We ran scalar-relativistic ωB97M-V on the Ge + Re system (two neutral atoms in free space) (energies in the center-of-mass system, collision at zero impact parameter, lowest state found) (remark: not checked against measurements; lacks spin-orbit coupling, which matters here) and found that its distance of closest approach at 1 eV is 1.851 angstrom, its distance of closest approach at 3 eV is 1.770 angstrom, its distance of closest approach at 10 eV is 1.612 angstrom, its distance of closest approach at 30 eV is 1.398 angstrom and its distance of closest approach at 100 eV is 1.129 angstrom. When the V + Os system (two neutral atoms in free space) (energies in the center-of-mass system, collision at zero impact parameter, lowest state found) is calculated with scalar-relativistic CCSD(T) (remark: not checked against measurements), the distance of closest approach at 300 eV is 0.841 angstrom, the distance of closest approach at 1000 eV is 0.632 angstrom and the distance of closest approach at 3000 eV is 0.4542 angstrom. When the Ir + Tl system (two neutral atoms in free space) (energies in the center-of-mass system, collision at zero impact parameter, lowest state found) is calculated with scalar-relativistic PBE0 (remark: not checked against measurements; lacks spin-orbit coupling, which matters here), the distance of closest approach at 1 eV is 2.046 angstrom, the distance of closest approach at 3 eV is 1.956 angstrom, the distance of closest approach at 10 eV is 1.788 angstrom, the distance of closest approach at 30 eV is 1.563 angstrom and the distance of closest approach at 100 eV is 1.292 angstrom. When the Ru + Te system (two neutral atoms in free space) (energies in the center-of-mass system, collision at zero impact parameter, lowest state found) is calculated with scalar-relativistic LDA (remark: not checked against measurements), the distance of closest approach at 1000 eV is 0.710 angstrom and the distance of closest approach at 3000 eV is 0.512 angstrom. We ran scalar-relativistic ωB97M-V on the Y + Cs system (two neutral atoms in free space) (energies in the center-of-mass system, collision at zero impact parameter, lowest state found) (remark: not checked against measurements) and found that its distance of closest approach at 1 eV is 2.603 angstrom, its distance of closest approach at 3 eV is 2.316 angstrom, its distance of closest approach at 10 eV is 1.974 angstrom, its distance of closest approach at 30 eV is 1.645 angstrom, its distance of closest approach at 100 eV is 1.290 angstrom and its distance of closest approach at 300 eV is 0.980 angstrom. When the Se + W system (two neutral atoms in free space) (energies in the center-of-mass system, collision at zero impact parameter, lowest state found) is calculated with scalar-relativistic Hartree-Fock (remark: not checked against measurements), the distance of closest approach at 1000 eV is 0.674 angstrom and the distance of closest approach at 3000 eV is 0.4989 angstrom. We ran scalar-relativistic Hartree-Fock on the N + Hg system (two neutral atoms in free space) (energies in the center-of-mass system, collision at zero impact parameter, lowest state found) (remark: not checked against measurements) and found that its distance of closest approach at 1 eV is 2.200 angstrom, its distance of closest approach at 3 eV is 1.777 angstrom, its distance of closest approach at 10 eV is 1.460 angstrom, its distance of closest approach at 30 eV is 1.178 angstrom, its distance of closest approach at 100 eV is 0.906 angstrom and its distance of closest approach at 300 eV is 0.688 angstrom. When the Rb + Bi system (two neutral atoms in free space) (energies in the center-of-mass system, collision at zero impact parameter, lowest state found) is calculated with scalar-relativistic r2SCAN (remark: not checked against measurements), the distance of closest approach at 300 eV is 0.992 angstrom, the distance of closest approach at 1000 eV is 0.733 angstrom and the distance of closest approach at 3000 eV is 0.530 angstrom. We ran scalar-relativistic r2SCAN on the Ga + W system (two neutral atoms in free space) (energies in the center-of-mass system, collision at zero impact parameter, lowest state found) (remark: not checked against measurements) and found that its distance of closest approach at 300 eV is 0.881 angstrom, its distance of closest approach at 1000 eV is 0.660 angstrom and its distance of closest approach at 3000 eV is 0.485 angstrom. We ran scalar-relativistic LDA on the As + Ru system (two neutral atoms in free space) (energies in the center-of-mass system, collision at zero impact parameter, lowest state found) (remark: not checked against measurements) and found that its distance of closest approach at 1 eV is 1.657 angstrom, its distance of closest approach at 3 eV is 1.609 angstrom, its distance of closest approach at 10 eV is 1.495 angstrom, its distance of closest approach at 30 eV is 1.327 angstrom, its distance of closest approach at 100 eV is 1.096 angstrom and its distance of closest approach at 300 eV is 0.863 angstrom. When the Mg + La system (two neutral atoms in free space) (energies in the center-of-mass system, collision at zero impact parameter, lowest state found) is calculated with scalar-relativistic CCSD(T) (remark: not checked against measurements), the distance of closest approach at 3000 eV is 0.3627 angstrom. We ran scalar-relativistic r2SCAN on the Ba + Pt system (two neutral atoms in free space) (energies in the center-of-mass system, collision at zero impact parameter, lowest state found) (remark: not checked against measurements) and found that its distance of closest approach at 300 eV is 1.025 angstrom, its distance of closest approach at 1000 eV is 0.774 angstrom and its distance of closest approach at 3000 eV is 0.571 angstrom.